compound & symmetry & functional & remark & ratio of the best direction's lattice thermal conductivity to the worst's at 300 K by the Boltzmann equation in HSE06 & lattice thermal conductivity in its worst direction at 300 K by the Boltzmann equation in HSE06 [W/(m K)] & mean lattice thermal conductivity in HSE06 at 300 K [W/(m K)] \\
\hline
GeV3O9 & Cc, no. 9 & Boltzmann equation in the hybrid HSE06 & without scattering by spins & 1.30 & 1.84 & 2.06 \\